Computed values

surface reaction Al(CH3)2(ads) + WBr5(ads) → Al(CH3)2Br(ads) + WBr4(ads) on W(110) | harmonic transition-state theory on r2SCAN+rVV10//rev-vdW-DF2 (remark: the same calculation in rev-vdW-DF2 missed its lab check on barriers; the saddle is mainly another motion than the bond's breaking; a reactant or product has no intact minimum; further bonds break past the saddle) | log10 of the forward rate constant in s⁻¹ (200 °C, per site at unit coverages) 9.4 | log10 of the forward rate constant in s⁻¹ (300 °C, per site at unit coverages) 9.8 | log10 of the forward rate constant in s⁻¹ (400 °C, per site at unit coverages) 10.2
Ruddlesden-Popper phase Sr4Ti3O10 with 2 K-for-Sr and 2 Ta-for-Ti substitutions per 2 formula units, most stable configuration found, fully relaxed (zero stress), space group C2, RP cell axes ordered a ≤ b, single domain, clamped, 0 K | PBEsol (remark: the same calculation in r2SCAN+rVV10 missed its lab check; the Ruddlesden-Popper cell can't hold tilts that may lower it; the cell is polar, so this may be a frozen ferroelectric's response) | permittivity between fields of ±1 MV/cm (along a) 118 | polarization induced by 1 MV/cm (along a) 10.38 μC/cm² | energy density stored at 1 MV/cm (along a) 4.23 J/cm³
parallel-stacked MgBr2 (top)/GaSe (bottom) bilayer in the AbbA BcA configuration, stacking notation starts at the bottom, capitals mark anions, common in-plane lattice imposed on the layers | r2SCAN+rVV10 (remark: not checked against measurements) | valence band maximum relative to the vacuum above (at 0.21 of the way from Γ to K) -5.898 eV | share of the valence band maximum on layer 1 from the bottom 97 % | share of the valence band maximum on layer 2 from the bottom 3 % | conduction band minimum relative to the vacuum above (at Γ) -3.538 eV | share of the conduction band minimum on layer 1 from the bottom 98 % | share of the conduction band minimum on layer 2 from the bottom 2 %
P4mm KNbO3(001) slab between two SrO-terminated SrMoO3(001) electrodes held at the same potential, 17 cation planes thick, ending in NbO2, cubic perovskite SrMoO3 strained to fit the film, started as one domain, polarity named as it started, planes counted from the interface that the polarization points away from | r2SCAN+rVV10 (remark: not checked against measurements; the film split into two opposed domains, so its polarization and field are only means) | mean cation Bader charge in cation plane 7 2.84 e | mean cation Bader charge in cation plane 8 0.83 e | mean cation Bader charge in cation plane 9 2.82 e | mean cation Bader charge in cation plane 10 0.83 e | mean cation Bader charge in cation plane 11 2.81 e | mean cation Bader charge in cation plane 12 0.83 e
hydroxylated monoclinic (-111) HfO2 with surface densities of 2.3 × 10¹⁴ cm⁻² terminal OH, 2.3 × 10¹⁴ cm⁻² bridging OH and 2.3 × 10¹⁴ cm⁻² H2O, surface O atom (bonded to H and Hf, and to In of the adsorbate; accepting an H bond from O; 0.3 Å below the adsorbate-free surface's top heavy atom) beside the adsorbed product of the step O-H* + InMe3 → O-InMe2* + CH4, θ = 0.76 nm⁻² | PBEsol ΔSCF on r2SCAN+rVV10 geometries (remark: its lab check passed, but had no case like this; the product may have lower forms) | core-level O 1s binding energy (from the vacuum level of the adsorbate-free surface, calibrated to one measured line) 536.39 eV | core-level O 1s binding-energy shift (relative to the substrate's own line) 1.51 eV
the gas-phase dissociative ionization e⁻ + AsMe2Ph → AsMe2⁺ + Ph + 2 e⁻ | CCSD(T)//ωB97X-D3(BJ) (remark: not checked against measurements) | thermochemical threshold energy at 0 K 11.13 eV
hydroxylated m-ZrO2(001) with 7.5 bridging OH/nm², band of the Si-O stretch of O bonded to Si and two Zr (mixed with the skeletal bend at Si bonded to three C and O; one mode per cell) at the reacting site after the step O-H* + SiMe3(NMe2) → O-SiMe3* + HNMe2, lateral cell size 1.1 nm² | r2SCAN+rVV10 (remark: the product may have lower forms) | mean length of the stretching bonds 1.662 Å | Cartesian force constant between the bond's two atoms (along the bond) 20.3 eV/Å² | share of the named motion in the band 59 %
additional lithium atom in the amorphous Ni55W45 matrix, initially placed in the largest voids and relaxed, averaged over sites | PBEsol on r2SCAN geometries (remark: not checked against measurements; a learned potential made the glass; other atoms move most in some hops; some hops end in hardly any well) | solution energy at the easiest hop's saddle (against bulk Li) 2.44 eV
amorphous In-Ga-Zn oxide (In:Ga:Zn = 3:2:1), O atom (bonded to 1 Ga and 2 Zn; 2.83 Å from the defect) at an O vacancy holding one H (charge -1; as H on metal; the missing O was bonded to 2 In, 1 Ga and 1 Zn; nearest metals Ga at 1.6 Å, In at 2.1 Å, In at 2.2 Å, Zn at 2.9 Å and Zn at 3.0 Å) | LAK on r2SCAN geometries (remark: such values missed their lab check; a learned potential made the glass; it may ionize in a larger cell; metals trap two of the electrons, and in HSE06 such forms are almost never as stable as charge +1) | quadrupole coupling C_Q of ¹⁷O -3.27 MHz
WC in P-6m2, interstitial Ar, another low site, Ar takes a site of C and pushes that atom out, Ar next to 6 W and 8 C, host C displaced off the lattice sites, 0.17 Å from the nearest ideal C site | r2SCAN | shortest Ar-W distance 2.27 Å | shortest Ar-C distance 2.27 Å
a-In–Ga–Zn–O with cation ratio In:Ga:Zn = 2:1:3, In atom (bonded to 6 O at 2.10 to 2.44 Å), pristine structure from quench run 7 | HSE06 on r2SCAN geometries (remark: such values missed their lab check, which had only other elements; a learned potential made the glass) | quadrupole coupling C_Q of ¹¹⁵In 195 MHz
clean Ir(100) surface after uptake of 10.2 S atoms/nm², removal of one surface atom as Ir(g), lateral cell area of 1.18 nm² | r2SCAN+rVV10 (remark: not checked against measurements; an upper bound) | removal energy (at the easiest site found, with any ligands taken from the surface) 8.49 eV
Si2N2O in Cmc21, Co on Si's site, charge 0, spin 5/2, about C1 symmetry, nucleus: Co with 1 O at 1.78 Å and 3 N at 1.81 to 1.84 Å, part of the defect and with the most spin | HSE06 (remark: not checked against measurements) | quadrupole coupling eQVzz/h of ⁵⁹Co 46.8 MHz | field-gradient asymmetry η 0.61
second TS of hydrolytic Si–O bond scission by H2O in aqueous Si(OH)2F-OSi(OH)3 (a molecular model of SiO2), 4 further explicit waters, in pure water, associative path; at this point: H transfer | B3LYP-D4/C-PCM | Si-O distance (bond to the leaving group) 1.660 Å | magnitude of the imaginary frequency 416 cm-1
cubic yttrium oxide in Ia-3, cubic, H at an interstitial site complexed with Hf incorporated on the Y sublattice (H(i)–Hf(Y)), charge -1, spin 1/2, on the Y site with 6 O at a mean 2.28 Å, about C1 symmetry, nucleus: Y with 6 O at 2.24 to 2.39 Å, 3.81 Å from the atom with the most spin | HSE06 (remark: hardly checked against measurements for such a metal; the orbital term is left out, and may be large; the isotropic part lacks core polarization) | principal ⁸⁹Y hyperfine value (smallest in size) -18.7 MHz | principal ⁸⁹Y hyperfine value (middle in size) -19.8 MHz | principal ⁸⁹Y hyperfine value (largest in size) -27.3 MHz
a-SiO2 surface at a coverage of 4.1 OH/nm², band of the Mo-Cl stretch of Cl bonded to Mo (one mode per cell) at the reacting site after the step O-H* + (O)2MoCl3* → (O)3MoCl2* + HCl (earlier: MoCl5 binds at O-H and loses Cl as HCl, then the grafted group loses Cl as HCl to another O-H), lateral cell size 1.5 nm² | r2SCAN+rVV10 (remark: not checked against measurements; one small patch, and a learned potential made the glass; the product may have lower forms; less sure, as it couples to atoms that were held) | infrared intensity (per cell, field normal to the surface) 32 km/mol
SiF4 adsorbed on the Si-terminated HfSi(210) surface (b < c < a) | rev-vdW-DF2 | zero-point energy change on adsorption 0.02 eV | net Bader charge on the adsorbate -0.08 e | work function change on adsorption (one adsorbate per 1.07 nm²) -0.27 eV | highest harmonic wavenumber of the adsorbate 998 cm-1
a-In–Ga–Zn–O with cation ratio In:Ga:Zn = 1:1:2, O atom (bonded to 2 Ga and 1 Zn; 2.78 Å from the defect) at an O vacancy holding two H (charge 0; as two H on metals; the missing O was bonded to 1 Ga and 2 Zn; nearest metals Ga at 1.9 Å, Zn at 1.9 Å, Zn at 2.1 Å, Zn at 3.1 Å and Ga at 3.3 Å) | HSE06 on r2SCAN geometries (remark: such values missed their lab check; a learned potential made the glass) | quadrupole coupling C_Q of ¹⁷O 5.68 MHz
Ge(001)-(2×1) surface terminated with chlorine except at the reaction site, band of the Ge-H stretch of GeH bonded to three Ge (one mode per cell) at the reacting site after the step SiH4(g) → SiH3* + H* (at the two atoms of one dimer (bare Ge and bare Ge)), lateral cell size 2.6 nm² | PBEsol (remark: not checked against measurements; the product may have lower forms; rough, from few k-points) | infrared intensity (per cell, summed over both in-plane directions) 19 km/mol
clean Ru(0001), intact adsorbed 2,2,6,6-tetramethyl-3,5-heptanedione (enol), θ = 0.63 nm⁻² | r2SCAN on r2SCAN+rVV10 geometries | work function with the adsorbate 4.06 eV
gaseous Nb(OH), name: hydroxoniobium | binary-encounter-Bethe (BEB) theory on G0W0 levels//ωB97X-D3(BJ) (remark: not checked against measurements) | electron-impact ionization rate coefficient (Maxwellian electrons, kT = 2 eV) 1.7e-15 m³/s | electron-impact ionization rate coefficient (Maxwellian electrons, kT = 3 eV) 7.5e-15 m³/s | electron-impact ionization rate coefficient (Maxwellian electrons, kT = 5 eV) 2.9e-14 m³/s | electron-impact ionization rate coefficient (Maxwellian electrons, kT = 10 eV) 9.7e-14 m³/s
aqueous reaction CH3C(O)OOH + H16GeSi9 (SMILES [SiH2]1[SiH]2[SiH2][SiH]3[SiH2][SiH]1[SiH2][SiH]([SiH2]2)[GeH2]3) → CH3COOH + H16GeOSi9 (SMILES [O]1[GeH2][SiH]2[SiH2][SiH]3[SiH2][SiH]1[SiH2][SiH]([SiH2]3)[SiH2]2), non-ionized species at 1 mol·L⁻¹ in pure water, solvent not modeled explicitly | r2SCAN-D4/SMD//B3LYP-D4 (remark: checked against only a few measurements) | Gibbs energy of reaction at 25 °C -377.8 kJ/mol
a-SiO2 on a-InGaZnO4, O atom (bonded to 1 O at 1.44 Å and 2 Ga at 1.93 to 2.11 Å; 4.2 Å from the defect's centre; 5.7 Å into the amorphous InGaZnO4 from the other interface) at interstitial O (charge 0; 6.2 Å into the amorphous InGaZnO4 from the interface) in a stack | PBEsol ΔSCF on HSE06 geometries (remark: atoms' shifts narrowly missed their lab check; one small model of the interface; includes a wider rearrangement of the stack; atoms move off their sites) | core-level O 1s binding-energy shift (relative to the same atom without the defect) 2.32 eV | initial-state part of the O 1s shift (relative to the same atom without the defect) 1.89 eV | final-state (screening) part of the O 1s shift (relative to the same atom without the defect) 0.43 eV
amorphous In-Ga-Zn oxide (In:Ga:Zn = 3:1:1), Zn atom (bonded to 4 O; 2.84 Å from the defect) at an O vacancy with one H 2.9 Å away (charge -1; as H on metal; the missing O was bonded to 2 In, 1 Ga and 1 Zn; the metals nearest to the vacant site are In at 1.4 Å, Ga at 1.7 Å, In at 2.5 Å, Zn at 2.5 Å and In at 3.6 Å) | HSE06 on r2SCAN geometries (remark: such values missed their lab check; a learned potential made the glass; metals trap two of the electrons, and in HSE06 such forms are almost never as stable as charge +1) | quadrupole coupling C_Q of ⁶⁷Zn -26.7 MHz
the reaction H2* → 2 H* on Co/Si-terminated CoSi(100) precovered with 17.9 H per nm², 1.17 nm² cell | optB88-vdW//rev-vdW-DF2 (remark: not checked against measurements) | reaction energy (each species adsorbed separately) 0.14 eV
complex of the products Pt(N(CH3)2)Cl(CO)2 and Al(N(CH3)2)2Cl formed in the gas-phase ligand exchange of PtCl2(CO)2 with Al(N(CH3)2)3, total electron spin 0 | r2SCAN-D4//ωB97X-D3(BJ) (remark: not checked against measurements) | enthalpy at 298 K relative to the separated reactants -159.9 kJ/mol
a-In–Ga–Zn–O with cation ratio In:Ga:Zn = 1:3:2, O atom (bonded to 2 In and 2 Zn; 2.55 Å from the defect) at interstitial H (charge -1; as a hydroxyl; nearest metals Ga at 2.4 Å, Zn at 2.5 Å, In at 2.6 Å, Zn at 2.8 Å and Zn at 2.8 Å) | HSE06 on r2SCAN geometries (remark: such values missed their lab check; a learned potential made the glass; metals trap two of the electrons, and in HSE06 such forms are almost never as stable as charge +1) | quadrupole coupling C_Q of ¹⁷O -1.68 MHz
β-Si3N4(0001) surface terminated with 6.0 NH2 and 6.0 NH per nm², band of the rock of NH2 bonded to two Si (one mode per cell) at the reacting site before the step N-MoF5* + NH3 → N-MoF4(NH2)* + HF (earlier: MoF6 binds at N-H and loses F as HF; one surface proton had also moved), lateral cell size 1.5 nm² | rev-vdW-DF2 (remark: not checked against measurements) | infrared intensity (per cell, field normal to the surface) 3.7 km/mol
initially bare α-Al2O3(1-102) slab carrying 12.3 adsorbed HF per nm², lateral cell area of 1.22 nm² | r2SCAN+rVV10 (remark: a rebuilt layer, which a real surface needn't reach) | shift of the vacuum level from the unmodified surface (against the potential deep in the slab) 1.28 eV
amorphous In-Ga-O with In:Ga = 1:5, O atom (bonded to 1 In and 2 Ga; 2.99 Å from the defect) at an O vacancy (charge 0; the missing O was bonded to 1 In and 2 Ga; nearest metals Ga at 1.3 Å, Ga at 1.8 Å, In at 2.4 Å, Ga at 3.3 Å and Ga at 3.6 Å) | LAK on r2SCAN geometries (remark: such values missed their lab check; a learned potential made the glass) | quadrupole coupling C_Q of ¹⁷O 3.29 MHz
w-aluminum nitride, Na incorporated on the Al sublattice (Na(Al)), charge -1, spin 1/2, about Cs symmetry, nucleus: Al with 4 N at 1.81 to 1.91 Å, 5.12 Å from the atom with the most spin, mean of 2 alike | HSE06 (remark: the isotropic part lacks core polarization) | isotropic ²⁷Al hyperfine coupling a -1.50 MHz | axial ²⁷Al hyperfine coupling b (A∥ = a + 2b) 0.31 MHz
a-In–Ga–Zn–O with cation ratio In:Ga:Zn = 1:4:1, O atom (neighbours Ga at 1.82 Å (which has 4 O), Ga at 1.85 Å (4 O), Ga at 1.97 Å (6 O)), pristine structure from quench run 8, 1 eV line broadening, absolute energy scale set by the measured peak of ZnO | r2SCAN with half a core hole (remark: not checked against measurements; a learned potential made the glass) | peak cross-section of the O K-edge absorption (1st of 4 peaks) 1.22 Mb | peak cross-section of the O K-edge absorption (2nd of 4 peaks) 1.11 Mb | peak cross-section of the O K-edge absorption (3rd of 4 peaks) 0.95 Mb | peak cross-section of the O K-edge absorption (4th of 4 peaks) 0.92 Mb